Computed values

With r2SCAN, we obtain for a neutral missing Hg atom (VHg) (site 3 of 3) in ZnHg₆CdSe₈ [No. 111] (32-atom simulation cell, with respect to the elemental phases) a formation energy of 2.21 eV.
With r2SCAN, we obtain for Sn₄AgRh₂ (101̄1) [No. 166] (t_film = 7.3 Å) a surface energy of 0.82 J/m².